Calculated properties

- In2CoZr6 (P-62m, no. 189): r²SCAN average Bader charge of Zr 0.90 e, average Bader charge of Co -2.23 e, average Bader charge of In -1.59 e
- MoTa4S8 (P-3m1, no. 164): r2SCAN+rVV10 average Bader charge of Ta 1.73 e, average Bader charge of Mo 1.03 e, average Bader charge of S -1.00 e
- HfPbTl2Te4 (C2/c, no. 15): r2SCAN+rVV10 average Bader charge of Tl 0.47 e, average Bader charge of Pb 0.77 e, average Bader charge of Hf 1.85 e, average Bader charge of Te -0.89 e
- CoGeAs (P21/c, no. 14): r²SCAN average Bader charge of Co -0.01 e, average Bader charge of Ge 0.27 e, average Bader charge of As -0.26 e
- AgCe2CsSe4 (Cmcm, no. 63): r2SCAN+rVV10 average Bader charge of Cs 0.78 e, average Bader charge of Ag 0.19 e, average Bader charge of Ce 1.81 e, average Bader charge of Se -1.15 e
- AlRh2Mg (Fm-3m, no. 225): r²SCAN average Bader charge of Mg 1.60 e, average Bader charge of Rh -1.74 e, average Bader charge of Al 1.87 e
- CsI7Br12 (P-1, no. 2): r2SCAN+rVV10 average Bader charge of Cs 0.87 e, average Bader charge of I 0.39 e, average Bader charge of Br -0.30 e
- TiCs2TeS2 (Cmcm, no. 63): r2SCAN+rVV10 average Bader charge of Cs 0.78 e, average Bader charge of Ti 1.76 e, average Bader charge of Te -1.06 e, average Bader charge of S -1.13 e
- GaMnSr2Te5 (Cmc21, no. 36): r2SCAN+rVV10 average Bader charge of Sr 1.48 e, average Bader charge of Mn 0.97 e, average Bader charge of Ga 0.69 e, average Bader charge of Te -0.92 e
- BaLaAuSe3 (P21/m): r2SCAN+rVV10 average Bader charge of Ba 1.46 e, average Bader charge of La 1.83 e, average Bader charge of Au -0.14 e, average Bader charge of Se -1.05 e
- GaIn8Pt3 (Pm-3m, no. 221): r²SCAN average Bader charge of Pt -1.33 e, average Bader charge of In 0.57 e, average Bader charge of Ga -0.54 e
- BaLuHO2 (P3221): r²SCAN average Bader charge of Ba 1.53 e, average Bader charge of Lu 2.07 e, average Bader charge of O -1.44 e, average Bader charge of H -0.71 e
- NpNiRbSe3 (P21/m, no. 11): r2SCAN+rVV10 average Bader charge of Rb 0.81 e, average Bader charge of Ni 0.44 e, average Bader charge of Np 1.82 e, average Bader charge of Se -1.02 e
- AlRuNiMn (F-43m, no. 216): r²SCAN average Bader charge of Mn 0.67 e, average Bader charge of Ni -0.76 e, average Bader charge of Ru -1.76 e, average Bader charge of Al 1.86 e
- V3B4 (Immm, no. 71): r²SCAN average Bader charge of V 1.16 e, average Bader charge of B -0.87 e
- Sr2(CN2)I2 (C2/m): r2SCAN+rVV10 average Bader charge of Sr 1.59 e, average Bader charge of C 1.71 e, average Bader charge of N -1.67 e, average Bader charge of I -0.77 e
- SnRhLa4 (P21/m, no. 11): r²SCAN average Bader charge of La 0.98 e, average Bader charge of Rh -2.04 e, average Bader charge of Sn -1.88 e
- V2Cr2C3 (C2/m): r²SCAN average Bader charge of V 1.45 e, average Bader charge of Cr 1.02 e, average Bader charge of C -1.65 e
- V4SnGeC2 (P-6m2): r²SCAN average Bader charge of V 1.26 e, average Bader charge of Sn -0.61 e, average Bader charge of Ge -0.80 e, average Bader charge of C -1.81 e
- TiLaSi (P4/nmm, no. 129): r²SCAN average Bader charge of La 1.11 e, average Bader charge of Ti 0.98 e, average Bader charge of Si -2.10 e
- Ca2ZnRuO6 (C2/m): r²SCAN average Bader charge of Ca 1.62 e, average Bader charge of Zn 1.42 e, average Bader charge of Ru 2.23 e, average Bader charge of O -1.15 e
- Sr2LaSb2 (P-3m1): r2SCAN+rVV10 average Bader charge of Sr 1.27 e, average Bader charge of La 1.57 e, average Bader charge of Sb -2.05 e
- SrPtP2O8 (C2/m, no. 12): r²SCAN average Bader charge of Sr 1.73 e, average Bader charge of Pt 1.83 e, average Bader charge of P 3.86 e, average Bader charge of O -1.41 e
- Co3NiSe4 (P-43m, no. 215): r²SCAN average Bader charge of Ni 0.28 e, average Bader charge of Co 0.68 e, average Bader charge of Se -0.58 e
- Rh3Li2NaO6 (C2/m, no. 12): r²SCAN average Bader charge of Na 0.87 e, average Bader charge of Li 0.92 e, average Bader charge of Rh 1.29 e, average Bader charge of O -1.09 e
- Mg2Au8Zn (Immm): r²SCAN average Bader charge of Mg 1.65 e, average Bader charge of Au -0.50 e, average Bader charge of Zn 0.66 e
- UAc2As2N2 (C2/m, no. 12): r²SCAN average Bader charge of Ac 1.99 e, average Bader charge of U 2.15 e, average Bader charge of As -1.54 e, average Bader charge of N -1.53 e
- YRu2AlC (Cmcm): r²SCAN average Bader charge of Y 1.84 e, average Bader charge of Ru -1.19 e, average Bader charge of Al 1.69 e, average Bader charge of C -1.16 e
- RhMo2V5 (I4/mmm, no. 139): r²SCAN average Bader charge of V 0.61 e, average Bader charge of Mo -0.68 e, average Bader charge of Rh -1.66 e
- Zn6Zr5Mg (Immm, no. 71): r²SCAN average Bader charge of Mg 1.55 e, average Bader charge of Zr 1.10 e, average Bader charge of Zn -1.17 e
- Zr2Sr2Sb2OF2 (I4/mmm, no. 139): r²SCAN average Bader charge of Sr 1.61 e, average Bader charge of Zr 1.56 e, average Bader charge of Sb -1.57 e, average Bader charge of O -1.44 e, average Bader charge of F -0.89 e
- Ba4LaIn5 (P4/mmm): r²SCAN average Bader charge of Ba 1.13 e, average Bader charge of La 1.22 e, average Bader charge of In -1.14 e